Simulation summary

formula, symmetry, system, theory, result
Rh2O3(II)-type diindium trioxide, -, -, r²SCAN, highest polar longitudinal frequency 608 cm-1
Cd2TeSe, P3m1, electrons, HSE06 + spin-orbit coupling, Seebeck coefficient at 600 K (doping 1e+18 per cm³) -307 μV/K; Seebeck coefficient at 600 K (doping 1e+19 per cm³) -135 μV/K; Seebeck coefficient at 600 K (doping 1e+20 per cm³) -43 μV/K
2H-lanthanum(II) bromide, "P6_3/mmc, No. 194", 300 K, r²SCAN+rVV10, median free path (heat carriers) 36 nm; median speed (heat carriers) 1.7 km/s; median lifetime (heat carriers) 16 ps
Nd2TeS2, P-3m1, -, r²SCAN and r²SCAN+rVV10, highest polar longitudinal frequency 310 cm-1